Calculated properties

- a-In2O3, O atom (neighbours In at 2.09 Å (which has 5 O), In at 2.18 Å (5 O), In at 2.29 Å (5 O), In at 2.45 Å (7 O); 2.47 Å from the defect) at an O vacancy holding one H (charge +1; as H on metal; the missing O was bonded to 3 In; nearest metals In at 1.6 Å, In at 2.2 Å, In at 2.4 Å, In at 3.1 Å and In at 3.8 Å): r2SCAN (remark: not checked against measurements; a learned potential made the glass; includes a lasting rearrangement of the glass; without the cell's charged background, about 0.2 eV higher per unit of positive charge; with the core hole its sign may differ) O 1s BE shift (initial state only) vs. mean O BE of the defect-free film 0.15 eV, initial-state oxygen 1s core-electron binding energy minus that of the same atom without the defect 0.67 eV
- a-InGaZnO4, O atom (bonded to 2 Ga and 1 Zn; 3.03 Å from the defect) at interstitial H (charge -1; as H on metal; nearest metals Zn at 1.7 Å, Zn at 1.7 Å, In at 2.6 Å, Ga at 3.3 Å and Zn at 3.3 Å): r2SCAN (remark: not checked against measurements; a learned potential made the glass; usually not the lowest form at this charge; without the cell's charged background, about 0.2 eV higher per unit of positive charge; with the core hole its sign may differ) O 1s BE shift (initial state only) vs. mean O BE of the defect-free film -0.82 eV, initial-state oxygen 1s core-electron binding energy minus that of the same atom without the defect -0.01 eV
- amorphous multicomponent oxide with In, Ga and Zn cations in a mole ratio of 10:1:1, O atom (bonded to 3 In and 1 Zn; 3.09 Å from the defect) at interstitial H (charge -1; as a hydroxyl; nearest metals In at 2.6 Å, Ga at 2.7 Å, In at 2.7 Å, In at 2.7 Å and In at 2.8 Å): r2SCAN (remark: not checked against measurements; a learned potential made the glass; it may ionize in a larger cell; metals trap two of the electrons, and in HSE06 such forms are almost never as stable as charge +1; without the cell's charged background, about 0.2 eV higher per unit of positive charge; with the core hole its sign may differ) O 1s BE shift (initial state only) vs. mean O BE of the defect-free film -0.17 eV, initial-state oxygen 1s core-electron binding energy minus that of the same atom without the defect -0.07 eV
- amorphous In-Ga oxide (In:Ga = 3:1), O atom (bonded to 2 In and 1 Ga; to 3 In and 1 Ga without the defect; 3.71 Å from the defect) at interstitial H (charge -1; as a hydroxyl; nearest metals In at 2.5 Å, In at 2.7 Å, In at 2.7 Å, In at 2.7 Å and In at 2.8 Å): r2SCAN (remark: not checked against measurements; a learned potential made the glass; it may ionize in a larger cell; metals trap two of the electrons, and in HSE06 such forms are almost never as stable as charge +1; without the cell's charged background, about 0.2 eV higher per unit of positive charge; with the core hole its sign may differ) O 1s BE shift (initial state only) vs. mean O BE of the defect-free film -0.16 eV, initial-state oxygen 1s core-electron binding energy minus that of the same atom without the defect 0.00 eV